Formula & Space group & Theory & Result \\
\hline
BaCa2ZnSe4 & Cmcm & r2SCAN+rVV10 & mean Bader basin volume V_Bader of Ba 27.6 Å^3; mean Bader basin volume V_Bader of Ca 13.8 Å^3; mean Bader basin volume V_Bader of Zn 13.9 Å^3; mean Bader basin volume V_Bader of Se 36.6 Å^3 \\
K2CaTa2O7 & I4/mmm & r²SCAN & abs(CQ) for Ca 0.346 MHz; Ca NQR frequency ν_NQR (highest line) 0.074 MHz; electric field gradient Vzz at Ta -23.0 ×10²¹ V/m²; asymmetry parameter η of the Ta EFG tensor 0.00; abs(CQ) for Ta 1762 MHz; Ta NQR frequency ν_NQR (highest line) 378 MHz \\
PdPt3Ga2 & Pmc21 & r²SCAN & colour parameter L* 81; a* 0.00; CIELAB b* 7; chroma (C*ab) 7 \\
Rb2CrSnBr6 & I4/mmm & HSE & magnitude of the largest Cr magnetic moment within atomic spheres 3.56 μB \\
bismoclite (BiOCl) & - & r2SCAN+rVV10 & n(Bi 6s) per atom summed over filled states 1.8; normalized first moment of the occupied Bi 6s projected density of states about the VBM -8.13 eV; n(Bi 6p) per atom summed over filled states 1.3; normalized first moment of the occupied Bi 6p projected density of states about the VBM -3.33 eV; n(O 2p) per atom summed over filled states 5.0; normalized first moment of the occupied O 2p projected density of states about the VBM -2.52 eV \\
Ca(NH3)2Cl2 & Imma, #74 & r2SCAN+rVV10 & avg. Bader charge (Ca) 1.60 e; avg. Bader charge (N) -1.21 e; avg. Bader charge (H) 0.41 e; avg. Bader charge (Cl) -0.81 e \\
BaMg4Ag2Zn & R-3m, #166 & r²SCAN & atomic volume 24.5 Å³ per atom \\
Hf3Co2Zn3 & P-62m & r²SCAN & n(Hf 5d) per atom summed over filled states 3.4; Hf 5d-band center vs. EF (occupied states) -2.37 eV; n(Co 3d) per atom summed over filled states 7.9; Co 3d-band center vs. EF (occupied states) -2.10 eV; n(Zn 3d) per atom summed over filled states 9.9; Zn 3d-band center vs. EF (occupied states) -7.32 eV \\
La4CoInBi & Cmcm & r²SCAN & Bi 6p PDOS at EF (states/eV/Bi atom) 0.082 \\
Nb2GaC MAX phase & P6_3/mmc, #194 & r²SCAN & mean Bader basin volume V_Bader of Nb 13.7 Å^3; mean Bader basin volume V_Bader of Ga 19.3 Å^3; mean Bader basin volume V_Bader of C 11.1 Å^3 \\
Sc6AlSn2 & P-62m, #189 & r²SCAN & n(Sn 5p) per atom summed over filled states 3.5; Sn 5p-band center vs. EF (occupied states) -2.23 eV \\
CuRhAsO6 & Cc, #9 & r2SCAN+U & calculated energy gap 0.10 eV \\
La2Au4SnSb & P-3m1 & r²SCAN & bulk modulus B 85 GPa \\
Ti3O5 & C2/m, #12 & r2SCAN+U & avg. Bader charge (Ti) 2.15 e; avg. Bader charge (O) -1.29 e \\
LiCeEuSe3 & Cmcm, #63 & r2SCAN+rVV10 & shortest Li–Se distance 2.50 Å; shortest Ce–Se distance 2.96 Å; shortest Eu–Se distance 3.07 Å \\
Nb2Cr3Ir & P6_3/mmc, #194 & r²SCAN & net magnetic moment μ 0.00 μ_B/atom \\